DFT results

When AlHfZn intermetallic in I4mm, #107 is calculated with DFT (PBEsol), the intrinsic resistivity at 300 K is 21 micro-ohm cm.

When HfTiMoZn intermetallic in F$\bar{4}$3m, #216 is calculated with DFT (r2SCAN), the intrinsic resistivity at 300 K is 43 micro-ohm cm.

We ran DFT (PBEsol) on ZrAg$_{5}$ intermetallic in P4/mmm, #123 and found that its intrinsic resistivity at 300 K is 15 micro-ohm cm.

When MgScCu$_{4}$ intermetallic in F$\bar{4}$3m, #216 (fixed MgYCu$_{4}$ cell) is calculated with DFT (r2SCAN), the intrinsic resistivity at 300 K is 15 micro-ohm cm.

We ran DFT (r2SCAN) on SrMg$_{2}$Zn$_{2}$ intermetallic in I4/mmm, #139 and found that its intrinsic resistivity at 300 K is 10 micro-ohm cm.

We ran DFT (r2SCAN) on ZrHf3C4 in Cmmm (on the lattice of ZrTa3C4) and found that its intrinsic resistivity at 300 K is 11 micro-ohm cm.

We ran DFT (r2SCAN) on Au$_{3}$In intermetallic in Pmm2, #25 and found that its intrinsic resistivity at 300 K is 13 micro-ohm cm.

When MgCuAl in P-62m is calculated with DFT (r2SCAN), the intrinsic resistivity at 300 K is 9 micro-ohm cm.

When the titanium molybdenum silicide TiMoSi in P$\bar{6}$2m, #189 is calculated with DFT (PBEsol) (remark: doubtful), the intrinsic resistivity at 300 K is 123 micro-ohm cm.

When the hafnium gallium selenide HfGaSe in P4/nmm, #129 is calculated with DFT (r2SCAN), the intrinsic resistivity at 300 K is 26 micro-ohm cm.

When InSc in P4/mmm is calculated with DFT (r2SCAN), the intrinsic resistivity at 300 K is 20 micro-ohm cm.

When NiSbSe in Pmn2$_{1}$, #31 (fixed CuSbSe cell) is calculated with DFT (PBEsol), the intrinsic resistivity at 300 K is 26 micro-ohm cm.

When BaSrMg intermetallic in F$\bar{4}$3m, #216 is calculated with DFT (PBEsol) (remark: doubtful: two programs disagree under PBEsol), the intrinsic resistivity at 300 K is 88 micro-ohm cm.

We ran DFT (PBEsol) on YCuSn intermetallic in P4/nmm, #129 and found that its intrinsic resistivity at 300 K is 27 micro-ohm cm.

We ran DFT (r2SCAN) on Hf$_{4}$AgGa intermetallic in I422, #97 and found that its intrinsic resistivity at 300 K is 120 micro-ohm cm.

When La2Ag3Al in Cm is calculated with DFT (PBEsol), the intrinsic resistivity at 300 K is 72 micro-ohm cm.